First-principles data

trigonal MnCoNi (P3m1, #156); DFT (PBEsol); average volume per atom: 10.2 Å³ per atom
cubic K2GeBr6 (Fm-3m, #225); DFT (PBE); average volume per atom: 33.0 Å³ per atom